θ-tantalum mononitride [P-6m2], vacancy-assisted diffusion of substitutional zirconium on tantalum sites, path: the lowest for long-range travel
functional: PBEsol
remark: not checked against measurements
migration barrier: 3.99 eV

CH3C(C)NC on Al/Co-terminated CoAl(110) with 2.2 preadsorbed I atoms/nm², simulation cell of 0.91 nm² in the surface plane
functional: RPBE//rev-vdW-DF2
remark: the same calculation in rev-vdW-DF2 missed its lab check on clean surfaces; the program warned about an electronic state
shift in adsorption energy vs. the clean surface (positive if weaker): 0.03 eV

4H-silicon carbide, oxygen-on-carbon substitution paired with an aluminum-on-silicon substitution, ground-state configuration in each charge state
functional: DD-r2SCAN
remark: not checked against measurements
E(0/1-) - E_VBM: 3.11 eV
dε(0/-1)/dP, referenced to the VBM: 8 meV/GPa
pressure coefficient of the depth of the (0/-1) charge transition level below the conduction band edge: -5 meV/GPa

wurtzite gallium(III) nitride [P63mc], manganese-on-gallium substitution paired with a lithium-on-gallium substitution, charge -2, spin 2, about Cs symmetry, nucleus: Mn with 4 N at 1.85 to 2.04 Å, part of the defect and with the most spin
functional: HSE06
remark: transition-metal guests' couplings missed their lab check; the orbital term is left out, and may be large
smallest-magnitude principal value of the ⁵⁵Mn hyperfine tensor: -84.2 MHz
intermediate-magnitude principal value of the ⁵⁵Mn hyperfine tensor: -96.2 MHz
largest-magnitude principal value of the ⁵⁵Mn hyperfine tensor: -152 MHz
⁵⁵Mn A_iso (core-polarisation contribution): -239 MHz

α-cristobalite SiO2(101) with a single-silanol density of 4.9 nm⁻², band of the twist of CH2 bonded to C and N (mixed with the rock of CH3 bonded to C; wag of CH2 bonded to C and N; 6 modes per cell) at the reacting site after the step O-H* + Hf(NEt2)4 → O-Hf(NEt2)3* + HNEt2, lateral cell size 1.6 nm²
functional: r2SCAN+rVV10
remark: such values missed their lab check in r2SCAN+rVV10; the product may have lower forms
harmonic wavenumber of the lowest mode in the band: 1290 cm^-1
highest harmonic normal-mode frequency within the band: 1355 cm^-1
harmonic infrared absorption frequency for surface-normal polarisation: 1314 cm^-1
harmonic vibrational wavenumber for polarisation in the surface plane: 1322 cm^-1

Cl on O's site in amorphous In-Ga-Zn oxide (In:Ga:Zn = 2:1:2), at an O site originally bonded to Ga at 1.94 Å, Zn at 1.98 Å, Zn at 1.99 Å, In at 2.22 Å
functional: r²SCAN
remark: a learned potential made the glass; not checked against measurements; one site in one model
Fermi level, counted upwards from the conduction band minimum, at which the ion takes two electrons and parts into a neutral O vacancy and a distant ion (charge +1): 1.03 eV

diamond cubic silicon [Fd-3m], lithium at an interstitial site paired with substitutional platinum, charge -1, spin 1, about Cs symmetry, nucleus: Si with 4 Si at 2.36 Å, 5.96 Å from the atom with the most spin, mean of 4 alike
functional: r2SCAN on HSE06 geometries
remark: the ground state is unsure; sensitive to the k-mesh
atomic spin population (Voronoi partitioning): 0.032 electrons

gas-phase dissociative electron attachment e⁻ + Cu(Me-amd)2 → Cu(Me-amd) + Me-amd⁻, Me-amd: N,N'-dimethylacetamidinato
functional: PBE0-D3(BJ)//ωB97X-D3(BJ)
remark: not checked against measurements
thermochemical threshold at 0 K: 1.36 eV